crystal & space group & system & theory & Poisson's ratio (Hill average) & longitudinal speed of sound in a polycrystal [km/s] & transverse speed of sound in a polycrystal [km/s] & elastic Debye temperature [K] \\
\hline
double perovskite Cs$_{2}$KInF$_{6}$ & - & - & DFT (PBEsol) & 0.297 & 3.544 & 1.903 & 234.6 \\
Cs$_{2}$TlAlCl$_{6}$ & Fm$\bar{3}$m & same cell size and shape as Cs$_{2}$TlRhCl$_{6}$ & HSE06 hybrid DFT & 0.331 & 3.004 & 1.509 & 160.1 \\